According to DFT (r2SCAN), AgCuSe (space group C2/m, no. 12) has a net spin moment of 0.0 Bohr magnetons per atom.
At the r²SCAN+rVV10 level, LiFeScS3 (space group Cmc2_1, no. 36) shows a net spin moment of 0.0 Bohr magnetons per atom.
At the DFT-PBE level, K2ZrF6 (space group P-3m1, no. 164) shows a net spin moment of 0.0 Bohr magnetons per atom.
According to DFT-PBE, CeCr2B6 (space group Immm) has a net spin moment of 0.0 Bohr magnetons per atom.